With HSE06 on r2SCAN geometries, we obtain for a Ga atom (bonded to 4 O at 1.83 to 1.87 Å) in amorphous In-Ga-Zn oxide (In:Ga:Zn = 2:1:3) (defect-free, quenched sample 1) (remark: such values missed their lab check; a learned potential made the glass) a nuclear quadrupole coupling constant C_Q of ⁷¹Ga of 12.1 MHz.

With GGA-PBEsol, we obtain for TiPt8 (I4/mmm, no. 139) (r2SCAN structure) a Fermi velocity averaged over the Fermi surface of 5.15 ×10⁵ m/s.

Calculations on an In atom (with a share of the trapped electrons; neighbours O at 2.15, 2.17, 2.51 and 2.52 Å; nearest metal In at 3.09 Å; 1.71 Å from the defect) at an O vacancy (charge 0; the missing O was bonded to 3 In; nearest metals In at 1.7 Å, In at 2.1 Å, In at 2.3 Å, In at 3.3 Å and In at 4.0 Å) in In2O3 (amorphous) with r²SCAN (remark: not checked against measurements; a learned potential made the glass; the structure isn't a minimum in HSE06; it may ionize in a larger cell; with the core hole its sign may differ) yield an initial-state In 1s core-level shift (CLS) from the mean In binding energy in the defect-free film of 0.43 eV and a ΔEB(In 1s, initial state) with respect to the same site in the defect-free cell of 0.23 eV.

With PBE0-D3(BJ)//ωB97X-D3(BJ), we obtain for the gas-phase ion-pair formation e⁻ + AuMe(NH3) → Au(NH3)⁺ + CH3⁻ + e⁻ (remark: not checked against measurements) a reaction threshold energy from thermochemistry at 0 K of 10.15 eV.

Calculations on the first transition state in the aqueous cleavage of the Si-Si bond of SiH(OH)-Si on an edge of a ten-atom cage cut from silicon and capped with H, as on a (100) face (a cluster model of silicon) by HF2⁻ (3 further explicit waters, etchant at 1 mol/L, associative path; at this point: Si-F forms and 2 H transfers) with B3LYP-D4/C-PCM yield a Si-Si bond distance (bond to the leaving group) of 2.345 Å, an imaginary frequency magnitude of 130 1/cm, a r(Si–F, forming) of 2.177 Å and an angle between the forming bond and the leaving-group bond of 84 deg.

With RPBE on rescaled r2SCAN geometries, we obtain for an unsupported (100) film with a thickness of 0.16 nm, made of Mo (Im-3m, no. 229) (1 atomic layer, 300 K, current along [001]) (remark: not checked against measurements; the relaxation wasn't fully converged) a ballistic conductance per width G/W at -0.2 eV relative to the Fermi level of 4.17 G₀/nm, a ballistic conductance per width G/W at -0.1 eV relative to the Fermi level of 3.72 G₀/nm, a ballistic conductance per width G/W at +0.1 eV relative to the Fermi level of 3.49 G₀/nm and a ballistic conductance per width G/W at +0.2 eV relative to the Fermi level of 4.09 G₀/nm.

Calculations on the reaction O-H* + MoO2Cl2 → O-MoO2Cl* + HCl at a full inhibitor layer of (3-aminopropyl)triethoxysilane (bound by APTES + H* → SiC7H18NO2* + C2H6O; 1.4 per nm²), less one molecule per cell, on amorphous SiO2 with 4.1 OH per nm² (1.45 nm² cell) with HSE06-D3(BJ)//r2SCAN+rVV10 (remark: not checked against measurements; one patch of a glass that a learned potential made; the slab has a lower form) yield a TS energy relative to separated reactants of 0.04 eV, an energy barrier with respect to the adsorbed state of 1.27 eV, a reaction energy from the separated reactants to the adsorbed products of -0.62 eV and a ΔE, separated reactants → separated products of -0.28 eV.

Calculations on SiHCl3 adsorbed on clean Si(100)-p(2×2) with buckled dimers (1.18 nm² cell, gas at 10 Pa) with transition-state theory on rev-vdW-DF2//r2SCAN+rVV10 (remark: this method missed its lab check on desorption) yield a base-10 logarithm of the equilibrium fractional coverage of the intact adsorbate at 250 °C, without reactions of -8.4.